{"formula": "beta-Si3N4", "sg": "P63/m", "case": "C on N's site, 2c (on the threefold axis) N site, charge +1, C relaxed off the site", "xc": "r2SCAN meta-GGA", "closest C···N contact distance among N atoms adjacent to C or to its site before relaxation [Å]": 1.74, "C–N bond-stretching force constant (closest N atom among the neighbours of C and of its original site) [eV/Å²]": 0.0, "distance r(C–Si) to the 3 nearest Si atoms adjacent to C or to its site before relaxation [Å]": 1.90, "C–Si stretching force constant for the 3 nearest Si atoms among the neighbors of C and of its initial site [eV/Å²]": 11.0}